| Compound | Symmetry | Case | Functional | Result |
|---|---|---|---|---|
| AlCo<sub>2</sub>Ge | No. 123 | - | GGA-PBEsol | elastic tensor component C<sub>12</sub> 107.1 GPa; elastic tensor component C<sub>13</sub> 156.2 GPa; elastic tensor component C<sub>33</sub> 285.7 GPa; elastic tensor component C<sub>44</sub> 109.1 GPa; maximum site-projected spin moment 0.622 μ_B; Voigt-Reuss-Hill Poisson ratio ν<sub>VRH</sub> 0.302 |
| CdCu<sub>2</sub>GeSe<sub>3</sub>Te | No. 8 | uniaxial [010] strain of +0.5% | HSE | calculated E<sub>g</sub>^dir 0.814 eV; elastic strain energy 0.129 meV atom⁻¹; uniaxial normal stress (compression negative) 0.341 GPa |
| Zn2AlGa3O8 | R-3m | - | LDA | cell volume per atom 9.9 Å³/atom |
| Ba<sub>3</sub>O<sub>2</sub>P<sub>2</sub>S<sub>6</sub> | No. 164 | - | MACE-MPA-0+D3(BJ) (machine-learned potential) | ΔH<sub>f</sub> -1.79 eV per atom |